Computed values

matlockite PbFCl was studied in revPBE+D3(BJ), where its Hill-averaged shear modulus GH equals 19.69 GPa, its polycrystalline Young's modulus (Hill) equals 52.52 GPa, its C11 equals 79.11 GPa, its C12 equals 36.94 GPa and its C13 equals 42.03 GPa.